First-principles data

Task: estimate the r2SCAN+D3(BJ) result for 2H-tungsten diselenide (under an applied pressure of 3 GPa).
Answer: change in volume -5.202 %

Q: What does PET-MAD-S 1.6 (machine-learned potential) give for Ra2SrS3 (Immm) (remark: without LO-TO splitting)?
A: The highest zone-center phonon frequency is 221 cm-1.

Q: What does PBEsol give for Nb3Hf2N4 (P-3m1, trigonal)?
A: The density of states within about 0.2 eV of the Fermi level is 0.353 states/eV per atom.

Task: estimate the r2SCAN result for PdAs2 (C2/c) (remark: without LO-TO splitting).
Answer: highest zone-center phonon frequency 267 cm-1

Q: What does r2SCAN give for TiHf2Pb3O9 (P3m1, trigonal)?
A: The hole mass (harmonic mean over directions) is 0.751 m_e.

Q: What does DD-r2SCANH+SOC give for gallium niobate (C2/m, monoclinic) ((010) plane strained biaxially by +4.5%)?
A: The calculated smallest direct gap is 6.627 eV.

Task: estimate the LDA+SOC result for Ba2GeSiN4 (I-4) (remark: doubtful: it includes the strain energy of another functional's geometry).
Answer: formation energy -1.09 eV/atom

Q: What does r2SCAN+D3(BJ)-ATM give for Mg2GeSe4 (Fd-3m, cubic)?
A: The volume is 22.7 Å³/atom.

Q: What does r2SCAN+rVV10 give for Al2Cu2NiRhTa2 (P-4m2, tetragonal)?
A: The calculated band gap is 0.00 eV.

Task: estimate the r2SCAN result for Zr2O (P42/mnm).
Answer: volume 16.0 Å³/atom

Q: What does GFN1-xTB (tight binding) give for PbSi5C6 (P31m, trigonal)?
A: The calculated smallest direct gap is 3.057 eV.

Q: What does r2SCAN give for Lu3Zr2N4 (P-3m1) (on the lattice of Y3Zr2N4)?
A: The density of states within about 0.2 eV of the Fermi level is 0.391 states/eV per atom.

Q: What does PBEsol give for TiMo2 (Cmmm) (on the lattice of TiNb2)?
A: The lowest optical phonon at the zone centre (negative if imaginary) is 113.7 cm⁻¹.

Q: What does LDA give for CrTaSiC3 (P3m1, trigonal) (cell parameters taken from TaMoSiC3)?
A: The net magnetic moment is 0.29 μB/atom.

Q: What does r2SCAN+SOC give for HfV3P2 (I4mm)?
A: The volume is 13.9 Å³/atom.

Q: What does r2SCAN give for CrV3Ta2 (R-3m, rhombohedral)?
A: The density is 10.74 g/cm³, the mean distance to the nearest neighbour is 2.616 Å, the lattice constant a is 5.020 Å, the lattice constant c is 12.04 Å and the mean distance from the Ta site to its 16 nearest neighbours is 2.956 Å.